Calculated properties

Q: What does LAK on r2SCAN geometries give for an O atom (bonded to 1 In, 1 Ga and 1 Zn; 2.38 Å from the defect) at an O vacancy (charge +2; the missing O was bonded to 1 In and 2 Zn; nearest metals In at 2.2 Å, Zn at 2.4 Å, Zn at 2.5 Å, Ga at 2.7 Å and Ga at 2.8 Å) in amorphous InGaZnO4 (remark: such values missed their lab check; a learned potential made the glass)?
A: The electric quadrupole coupling constant C_Q of the O-17 nucleus is 5.32 MHz.

Q: What does scalar-relativistic r2SCAN give for an isolated pair of neutral V and Ta atoms (lowest electronic state found)?
A: The ε_HOMO(R = 0.3 Å) is -4.50 eV, the ε_HOMO(R = 0.35 Å) is -4.23 eV, the ε_HOMO(R = 0.4 Å) is -5.31 eV, the ε_HOMO(R = 0.45 Å) is -5.12 eV, the ε_HOMO(R = 0.5 Å) is -4.66 eV and the ε_HOMO(R = 0.6 Å) is -4.27 eV.

Task: estimate the r2SCAN on r2SCAN+rVV10 geometries result for a C atom (in C4H9Cl2HfO; bonded to 3 H and C; one of 3 alike) of the adsorbed product of the step O-HfCl3* + tBuOH → O-HfCl2(OtBu)* + HCl (earlier: HfCl4 binds at O-H and loses Cl as HCl) on silanol-terminated SiO2 (α-cristobalite, (101) face) with 4.9 single ≡Si–OH sites per nm² (coverage 0.61 per nm²) (remark: the product may have lower forms).
Answer: initial-state Bader charge of C (no core hole) -0.01 e, Bader charge on C in the core-hole state, including the charge of the hole -1.08 e, increase in the adsorbate's Bader electron population with the core hole (an overestimate of the charge transfer) 0.08 and range of initial-state C 1s core-level shifts among like atoms (max − min) 0.34 eV

Task: estimate the ωB97X-D3(BJ) result for gaseous W(SiMe3)F5⁻ (doublet, anion of: pentafluoro(trimethylsilyl)tungsten).
Answer: lowest Hirshfeld atomic spin density among the F atoms 0.00 and maximum Hirshfeld spin population ρs(F) 0.07

Q: What does r2SCAN+rVV10 give for wurtzite AlN with 8.33% In on the cation sublattice ((0001) film at -1% biaxial strain, one quasi-random Al44In4N48 cell) (remark: not checked against measurements)?
A: The stiffened longitudinal acoustic velocity along c is 10.52 km s⁻¹.

Q: What does r2SCAN+rVV10 give for the reaction InCH3(g) → InCH3* (adsorption of a growth species) on clean Si(001)-2×1, with its top layer of Ge (2.36 nm² cell)?
A: The shortest bond from the adsorbed In to the surface's Ge is 2.62 Å, the shortest bond from the adsorbed In to the surface's Si is 3.15 Å, the Hirshfeld charge of the adsorbed In atom is 0.38 e and the Hirshfeld charge of the adsorbed C atom is -0.23 e.

Task: estimate the HISS result for a-ZrO2/a-Al2O3 interface with a nearby oxygen vacancy (5.7 Å into the amorphous ZrO2 from interface 1, at a site bonded to 3 Zr) (remark: one site in one model; shallow levels aren't counted; a lower structure may be missing).
Answer: equilibrium charge state for EF = E_VBM of a-ZrO2 2 e and stable defect charge for the Fermi level at the bottom of the conduction band of amorphous ZrO2 0.00 e

Task: estimate the RPBE//r2SCAN+rVV10 result for the etch step (*Si)2Si(OH)2 + H2O(g) + H2O(g) → (*Si)Si(OH)3 + *SiH + H2O(g) (H2O breaking the Si-Si back bond, with a second H2O as the proton's relay; once the site has reacted with 1 H2O) on Si(111) covered by 1 ML H (one per top Si atom) (1.15 nm² cell) (remark: not checked against measurements).
Answer: co-adsorption energy of both molecules before reaction (negative if bound) -0.45 eV

Q: What does harmonic transition-state theory on RPBE//rev-vdW-DF2 give for the reaction Mo((CH3)3CN)2(N(CH3)2)2* → Mo(CH3C(CH2)(CH3)N)((CH3)3CN)(N(CH3)2)2* + H* on Mo(110) precovered with 1.7 N(CH3)2 per nm² (1.75 nm² cell) (remark: may be too fast, as any rise to the separated fragments isn't counted)?
A: The decadic logarithm of the reactive sticking coefficient at 300 °C in the absence of blocking by the layer is -19.9.

Task: estimate the TASK result for interstitial hydrogen near the interface between amorphous HfO2 and the underlying amorphous In3GaZn2O8 (3.6 Å into the amorphous In3GaZn2O8 from interface 2, bonded to 1 O at charge +1, bonded to 1 Ga + 1 In at charge -1) (remark: one site in one model; one charge is only metastable; the glass itself may hold the carrier; its depth differs with its charge; the same calculation in HSE06 missed its lab check).
Answer: +1/-1 trap level above the valence band edge of amorphous In3GaZn2O8 2.53 eV

Q: What does r²SCAN give for P substituting for Si (P_Si) in zircon-type O4SiZr (in its lowest form at each charge) (remark: not checked against measurements)?
A: The E(-/+) - E_VBM is 4.79 eV, the rate of change with pressure of ET − EV for the (+1/-1) level is 21 meV/GPa and the linear pressure coefficient of E_CBM − ε(+1/-1) is 6 meV/GPa.

Task: estimate the B2GP-PLYP-D3(BJ)//ωB97X-D3(BJ) result for the reaction C2F5COF(g) + e⁻ → CF3CF2CO⁺(g) + F⁻(g) + e⁻ (parent molecule: pentafluoropropionyl fluoride) (remark: not checked against measurements).
Answer: thermodynamic threshold (T = 0 K) 10.14 eV